DFT results

Crystal, Space group, Theory, DOS effective mass md* of the conduction band [m_0], NC (300 K) [per cm³], Energy distance from the lowest conduction band to the next [eV], Effective mass of a hole (m*h) [m_0], Effective hole mass for density of states calculations [m_0], Effective valence band density of states (300 K) [per cm³]
triclinic C15H17N3O3, No. 2, r2SCAN+rVV10, 11, 8.8e+20, 0.32, 42, 15, 1.4e+21